NaIO₃ [Pnma], (100) surface, 12.8 Å film by LDA -> electron affinity 3.6 eV
Hf6GaBi2 [P-62m] by HSE06 -> density of states within about 0.4 eV of the Fermi level 0.276 states/eV per atom, shear modulus (Hill average) 60.92 GPa, Young's modulus (Hill average) 155.3 GPa, elastic constant C11 207.2 GPa, elastic constant C12 85.48 GPa, elastic constant C13 74.65 GPa
LaIr2Ge [I41/amd] by optPBE-vdW -> density of states within about 0.4 eV of the Fermi level 0.420 states/eV per atom
Sc5Co4Ga [P4/mmm], (110) surface, 6.6 Å film by r²SCAN -> theoretical band gap 0.0 eV
LiCuRuBr6 [R3] by HSE06 -> theoretical band gap 0.0 eV
UO₂F₂ [R3̄m], atomically thin sheet, 4 layers by rVV10 -> hole mass (harmonic mean over directions) 7.024 m_e
Hg₃Zn₃S₄Se₂ [Pmm2], Cu incorporated on the Zn sublattice (CuZn) (site 3 of 3), 1 in 6 by LDA (remark: doubtful: it includes the strain energy of another functional's geometry) -> substitution energy 1.4 eV
LiZnPO₄ [I4̄], (100) surface, 7.1 Å film by HSE06 -> surface energy 0.7 J/m2
MgY2Cu2 [P4/mbm], neutral Mg vacancy, 30-atom cell by LDA -> density of states within about 0.4 eV of the Fermi level 0.861 states/eV per atom
Ta₂NbCN₂ [P3m1], (112̄0) surface, 8.9 Å film by optB88-vdW -> density of states within about 0.2 eV of the Fermi level 0.480 states/eV per atom
Ti₃AlIr₄Co₁₆ [P4̄3m] by PBEsol -> magnetic moment 1.0 μB/atom
ZrV₃Mo₂N₆ [P3m1], Cr incorporated on the Mo sublattice (Cr_Mo) (site 1 of 2), 25% Cr by mBEEF -> density of states within about 0.4 eV of the Fermi level 0.542 states/eV per atom
Ga₃Al₄As₇ [Imm2], Te incorporated on the As sublattice (TeAs) (site 2 of 4), 1 in 14 by HSE06 -> theoretical widest gap near the Fermi level 1.823 eV, theoretical gap between filled and empty levels 0.000 eV
Cu₂ZnGa₂Se₄S [Cm] by PBEsol -> volume 21 Å³/atom
ThSi2-type YSi₂, Ga incorporated on the Si sublattice (GaSi), 1 in 36 by r²SCAN -> lattice constant a 3.993 Å, lattice constant c 14.47 Å, mean distance from the doped site to its 3 nearest neighbours 2.388 Å, change in volume per atom 0.196 %
Pb₂CdSSe₂ [Imm2], (100) surface, 10.3 Å film by LDA -> work function 4.6 eV